PET-MAD-S 1.6 (machine-learned potential) predicts that SrPbBaBN3 [I4/mmm, no. 139] (remark: doubtful: the cell and its end members may not have kept one structure) has a Sr2BaBN3–Pb2BaBN3 mixing energy (P4/mmm endmembers as reference) of -14.55 meV/atom.